Simulation summary

| Formula | Method | Remark | Adsorption energy from the free atom (negative if bound) [eV] |
|---|---|---|---|
| isolated Hf adatom on Cu(110) | RPBE | the same calculation in r2SCAN+rVV10 missed its lab check on metal adatoms; the adatom is metastable, as it's lower once it enters or rearranges the surface; the adatom is partly embedded, or the surface buckles under it | -4.665 |
| isolated Na atom on a single MoSe2 layer | GGA-PBEsol | the same calculation in r2SCAN+rVV10 missed its lab check on metal adatoms | -0.932 |
| a single W adatom on two layers of pseudomorphic Mo on Ta(110) | r²SCAN+rVV10 | this method missed its lab check on metal adatoms; the added element's arrangement is assumed | -6.344 |
| isolated Fe adatom on Ru(10-10) | GGA-PBEsol | the same calculation in r2SCAN+rVV10 missed its lab check on metal adatoms | -5.259 |
| a single Mg adatom on Ti(0001) | GGA-PBEsol | the same calculation in r2SCAN+rVV10 missed its lab check on metal adatoms; the program warned about an electronic state | -2.166 |
| single Cr atom adsorbed on monolayer 1T-PtS2 | r²SCAN+rVV10 | this method missed its lab check on metal adatoms | -1.912 |
| lone Na ad-atom directly on RuAl(110), with no layer in between | r²SCAN+rVV10 | this method missed its lab check on metal adatoms; the program warned about an electronic state; the slab's magnetism may be an artefact | -2.268 |
| a single P adatom on bare TaC(100) | r²SCAN+rVV10 | not checked against measurements | -4.291 |
| isolated V adatom on the clean p(2×2) buckled-dimer Si(100) surface | HSE06+D3(BJ)//r²SCAN+rVV10 | the same calculation in r2SCAN+rVV10 missed its lab check on metal adatoms; the adatom is metastable, as it's lower once it enters or rearranges the surface; it lies within the top layers, so is no ordinary adatom; D3's coefficients switch near this geometry; functionals disagree on its spin | -3.461 |
| isolated Rh adatom on Pd(100) | RPBE | the same calculation in r2SCAN+rVV10 missed its lab check on metal adatoms; the slab's magnetism may be an artefact | -3.681 |
| a single Zr adatom on Rh(110) | RPBE | the same calculation in r2SCAN+rVV10 missed its lab check on metal adatoms; the adatom is metastable, as it's lower once it enters or rearranges the surface | -7.346 |
| a single Sn adatom on bare AlN(10-10) | rev-vdW-DF2 | the same calculation in r2SCAN+rVV10 missed its lab check on metal adatoms | -2.845 |